Simulation summary

reaction 3 RhCp(CO)2(g) + 4 SiH4(g) → Rh3Si4(s) + 3 CpH(g) + 6 CO(g) + 13/2 H2(g); RPBE//rev-vdW-DF2 (remark: this method missed its lab check, putting depositions too far uphill); E_elec(products) − E_elec(reactants): -0.78 eV; reaction free energy at 200 °C with each gas at 1 bar: -6.11 eV; reaction free energy at 300 °C with each gas at 1 bar: -7.14 eV; reaction free energy at 400 °C with each gas at 1 bar: -8.18 eV
gaseous SbBr3⁺, doublet, cation of: antimony tribromide; ωB97X-D3(BJ); Hirshfeld charge on Sb: 0.63 e; Hirshfeld charge on each Br atom: 0.12 e; Hirshfeld spin density on Sb: 0.41; Hirshfeld spin density on each bromine atom: 0.20
Ru(0001) with 4.0 F/nm² on the terrace, etch step *RuO + *F → RuOF(g) (the Ru is an adatom, and takes F from the terrace), 1.01 nm² cell; rev-vdW-DF2//r2SCAN+rVV10 (remark: not checked against measurements; a structure isn't fully relaxed; its electronic state is in doubt); reaction energy with the adsorbed products as the final state: 0.00 eV
ZrO₂(-111) (monoclinic phase, bare surface), ligand transfer O* + Hacnac → O-H* + acnac* (acnac = 4-iminopent-2-en-2-olate), which hands acnac to a top Zr atom (originally bonded to 6 O), 1.33 nm² cell; r2SCAN+rVV10; zero-point energy contribution to the activation energy from the adsorbed state: -0.13 eV; zero-point energy correction to the transition-state energy, relative to the separated reactants: -0.10 eV; zero-point energy contribution to the adsorption energy prior to reaction: 0.03 eV; ZPVE correction to ΔE_rxn (product relative to separated reactants): 0.01 eV